First-principles data

| Crystal | System | Method | Remark | Result |
|---|---|---|---|---|
| β-Si3N4(0001) carrying OH at 6.0 per nm² and NH at 6.0 per nm², with 4.0 OH per nm² converted to F | reaction OH(surface) + HF(g) → F(surface) + H2O(g), 1.50 nm² surface cell | r²SCAN+rVV10 | not checked against measurements; the starting surface has a lower form | mean differential reaction energy over the range from zero to this coverage -0.40 eV; coverage-averaged reaction energy, 2.0 nm⁻² → this coverage -0.39 eV |
| O adsorbed on clean Rh(100), coverage 7.0 nm⁻² | reaction O(g) → O(surface), 1.15 nm² surface cell | RPBE//r²SCAN+rVV10 | r2SCAN+rVV10 missed its lab check | mean differential reaction energy over the range from zero to this coverage -4.48 eV |
| (101) surface of α-cristobalite SiO2 with 4.9 single silanols per nm², after replacing 2.5 OH per nm² with Cl | reaction OH(surface) + HCl(g) → Cl(surface) + H2O(g), 1.63 nm² surface cell | rev-vdW-DF2//r²SCAN+rVV10 | not checked against measurements | mean differential reaction energy over the range from zero to this coverage 0.17 eV; coverage-averaged reaction energy, 1.2 nm⁻² → this coverage 0.16 eV |
| originally adsorbate-free bixbyite In2O3(111) following oxygen-to-chlorine exchange (3.4 O removed per nm², 2 Cl added per O removed) | reaction O(surface) + Cl2(g) → 2 Cl(surface) + 1/2 O2(g), 1.78 nm² surface cell | RPBE//r²SCAN+rVV10 | not checked against measurements; a rebuilt layer, which a real surface needn't reach | mean differential reaction energy over the range from zero to this coverage -0.81 eV |
| rearranged form of bare C54-TiSi2(001), after adsorbing 0.6 Cl per nm² | reaction Cl(g) → Cl(surface), 1.57 nm² surface cell | r²SCAN+rVV10 | not checked against measurements; a rebuilt layer, which a real surface needn't reach | mean differential reaction energy over the range from zero to this coverage -4.23 eV |
| O adsorbed on clean Al(100), coverage 18.9 nm⁻² | reaction O(g) → O(surface), 1.27 nm² surface cell | r²SCAN+rVV10 | this method missed its lab check; a rebuilt layer, which a real surface needn't reach | mean differential reaction energy over the range from zero to this coverage -7.99 eV |
| mixed H/F-terminated Si(100)-(2×1), made from the one-H-per-dimer-atom surface by replacing 3.4 H per nm² with F | reaction H(surface) + 1/2 F2(g) → F(surface) + 1/2 H2(g), 1.18 nm² surface cell | HSE06//r²SCAN+rVV10 | r2SCAN+rVV10 missed its lab check on metals | mean differential reaction energy over the range from zero to this coverage -3.73 eV |
| HBr-dosed m-ZrO2(-111), initially clean, at an uptake of 10.5 HBr nm⁻² | reaction HBr(g) → HBr(surface, split or whole), 1.33 nm² surface cell | RPA@PBEsol//r²SCAN+rVV10 | not checked against measurements; a rebuilt layer, which a real surface needn't reach | mean differential reaction energy over the range from zero to this coverage -0.79 eV |
| initially unpassivated, dimerized germanium (100) in the buckled p(2×2) structure, after adsorbing 6.3 hydrogen atoms per nm² | reaction H(g) → H(surface), 1.28 nm² surface cell | r²SCAN+rVV10 | this method missed its lab check on metals | mean differential reaction energy over the range from zero to this coverage -3.00 eV |
| H adsorbed on clean Pt(111), coverage 7.5 nm⁻² | reaction H(g) → H(surface), 0.80 nm² surface cell | RPBE//r²SCAN+rVV10 | r2SCAN+rVV10 missed its lab check; r2SCAN+rVV10's magnetism here may be an artefact | mean differential reaction energy over the range from zero to this coverage -2.60 eV |
| amorphous HfO2 after F-for-OH substitution at 5.0 nm⁻², from an initial OH coverage of 6.7 nm⁻² | reaction OH(surface) + HF(g) → F(surface) + H2O(g), 1.20 nm² surface cell | RPBE//r²SCAN+rVV10 | not checked against measurements; a rebuilt layer, which a real surface needn't reach; one patch of a glass that a learned potential made | mean differential reaction energy over the range from zero to this coverage -0.55 eV; coverage-averaged reaction energy, 3.3 nm⁻² → this coverage -0.40 eV |
| H/TiN(100) with 8.4 H atoms nm⁻² adsorbed on the originally clean surface | reaction 1/2 H2(g) → H(surface), 0.71 nm² surface cell | r²SCAN+rVV10 | not checked against measurements; a rebuilt layer, which a real surface needn't reach | mean differential reaction energy over the range from zero to this coverage 0.02 eV; coverage-averaged reaction energy, 5.6 nm⁻² → this coverage -0.18 eV |
| initially bare Mo(110), after adsorbing 1.2 F per nm² | reaction 1/2 F2(g) → F(surface), 0.84 nm² cell | RPBE//r²SCAN+rVV10 | r2SCAN+rVV10 missed its lab check | mean differential reaction energy over the range from zero to this coverage -3.63 eV |
| initially bare anatase TiO2(101), after adsorbing 5.2 HBr per nm² | reaction HBr(g) → HBr(surface, split or whole), 1.16 nm² cell | rev-vdW-DF2//r²SCAN+rVV10 | not checked against measurements | mean differential reaction energy over the range from zero to this coverage -1.13 eV; coverage-averaged reaction energy, 3.4 nm⁻² → this coverage -1.24 eV |
| AlN(10-10), with one NH2 on each top Al and one H on each top N, after replacing 6.5 NH2 per nm² by Cl | reaction NH2(surface) + 1/2 Cl2(g) → Cl(surface) + 1/2 N2(g) + H2(g), 0.93 nm² surface cell | r²SCAN+rVV10 | not checked against measurements | mean differential reaction energy over the range from zero to this coverage -0.77 eV |
| initially bare Cu(110), after adsorbing 2.8 F per nm² | reaction F(g) → F(surface), 0.72 nm² cell | RPBE//r²SCAN+rVV10 | r2SCAN+rVV10 missed its lab check | mean differential reaction energy over the range from zero to this coverage -3.85 eV |
| InGaZnO4 (amorphous, initially bare) after O → S substitution at 6.0 nm⁻² | reaction O(surface) + 1/2 S2(g) → S(surface) + 1/2 O2(g), 1.16 nm² surface cell | RPBE//r²SCAN+rVV10 | not checked against measurements; a rebuilt layer, which a real surface needn't reach; one patch of a glass that a learned potential made | mean differential reaction energy over the range from zero to this coverage 0.62 eV |
| initially bare Ru(0001), after adsorbing 7.9 Br per nm² | reaction 1/2 Br2(g) → Br(surface), 0.76 nm² cell | RPBE//r²SCAN+rVV10 | r2SCAN+rVV10 missed its lab check | mean differential reaction energy over the range from zero to this coverage -1.38 eV; coverage-averaged reaction energy, 5.3 nm⁻² → this coverage -0.26 eV |
| initially bare wurtzite ZnO(10-10), after adsorbing 4.5 HF per nm² | reaction HF(g) → HF(surface, split or whole), 1.34 nm² cell | r²SCAN+rVV10 | not checked against measurements; a rebuilt layer, which a real surface needn't reach | mean differential reaction energy over the range from zero to this coverage -1.67 eV; coverage-averaged reaction energy, 3.0 nm⁻² → this coverage -1.55 eV |
| initially bare GaN(10-10), after adsorbing 9.1 HF per nm² | reaction HF(g) → HF(surface, split or whole), 0.99 nm² cell | rev-vdW-DF2//r²SCAN+rVV10 | not checked against measurements; a rebuilt layer, which a real surface needn't reach | mean differential reaction energy over the range from zero to this coverage -1.94 eV; coverage-averaged reaction energy, 6.1 nm⁻² → this coverage -0.67 eV |
| initially bare GaAs(110), after adsorbing 17.7 Cl per nm² | reaction HCl(g) → Cl(surface) + 1/2 H2(g), 1.35 nm² cell | rev-vdW-DF2//r²SCAN+rVV10 | r2SCAN+rVV10 missed its lab check on metals; a rebuilt layer, which a real surface needn't reach | mean differential reaction energy over the range from zero to this coverage -0.53 eV |
| fluorinated α-Al2O3(0001), with 15.3 bridging F per nm², after replacing 4.4 O per nm² by 2 F each | reaction O(surface) + 2 HF(g) → 2 F(surface) + H2O(g), 1.37 nm² cell | r²SCAN+rVV10 | not checked against measurements; a rebuilt layer, which a real surface needn't reach | mean differential reaction energy over the range from zero to this coverage -0.77 eV; coverage-averaged reaction energy, 2.9 nm⁻² → this coverage -1.11 eV |
| hydroxylated β-Ga2O3(010), with 5.8 terminal OH and 5.8 bridging OH per nm², after replacing 8.7 OH per nm² by Cl | reaction OH(surface) + 1/2 Cl2(g) → Cl(surface) + 1/2 O2(g) + 1/2 H2(g), 1.37 nm² cell | HSE06//r²SCAN+rVV10 | not checked against measurements; a rebuilt layer, which a real surface needn't reach | mean differential reaction energy over the range from zero to this coverage 1.48 eV |
| initially bare Si0.5Ge0.5(100), with buckled dimers (p(2×2)), after adsorbing 3.3 Br per nm² | reaction Br(g) → Br(surface), 1.23 nm² surface cell | rev-vdW-DF2//r²SCAN+rVV10 | r2SCAN+rVV10 missed its lab check on metals; one random arrangement of the alloy | mean differential reaction energy over the range from zero to this coverage -3.28 eV |
| Cl/NiAl(110) with 1.1 Cl atoms nm⁻² adsorbed on the originally clean surface | reaction Cl(g) → Cl(surface), 0.92 nm² surface cell | RPBE//r²SCAN+rVV10 | r2SCAN+rVV10 missed its lab check | mean differential reaction energy over the range from zero to this coverage -2.70 eV |
| H adsorbed on clean W(110), coverage 3.5 nm⁻² | reaction 1/2 H2(g) → H(surface), 0.85 nm² surface cell | r²SCAN+rVV10 | this method missed its lab check | mean differential reaction energy over the range from zero to this coverage -0.88 eV; coverage-averaged reaction energy, 1.2 nm⁻² → this coverage -0.89 eV |
| initially clean NiSi(010) (Pnma setting, b the shortest axis) after adsorption of 0.9 Br/nm² | reaction 1/2 Br2(g) → Br(surface), 1.13 nm² surface cell | rev-vdW-DF2//r²SCAN+rVV10 | not checked against measurements; the starting surface has a lower form | mean differential reaction energy over the range from zero to this coverage -1.99 eV |
| Cl adsorbed on clean Ag(100), coverage 3.0 nm⁻² | reaction Cl(g) → Cl(surface), 1.33 nm² surface cell | RPBE//r²SCAN+rVV10 | r2SCAN+rVV10 missed its lab check | mean differential reaction energy over the range from zero to this coverage -2.67 eV |
| initially bare diamond(100), with symmetric dimers (2×1), after adsorbing 23.7 F per nm² | reaction F(g) → F(surface), 1.01 nm² cell | rev-vdW-DF2//r²SCAN+rVV10 | r2SCAN+rVV10 missed its lab check on metals; a rebuilt layer, which a real surface needn't reach; r2SCAN+rVV10's magnetism here may be an artefact | mean differential reaction energy over the range from zero to this coverage -4.10 eV |
| hydroxylated rutile SnO2(110), with 4.7 terminal OH and 4.7 bridging OH per nm², after replacing 0.8 OH per nm² by F | reaction OH(surface) + 1/2 F2(g) → F(surface) + 1/2 O2(g) + 1/2 H2(g), 1.29 nm² surface cell | rev-vdW-DF2//r²SCAN+rVV10 | not checked against measurements; sensitive to the slab's thickness | mean differential reaction energy over the range from zero to this coverage -0.48 eV |
| initially bare Ni(111), after adsorbing 1.6 S per nm² | reaction S(g) → S(surface), 0.62 nm² cell | r²SCAN+rVV10 | this method missed its lab check; its electronic state is in doubt | mean differential reaction energy over the range from zero to this coverage -5.27 eV |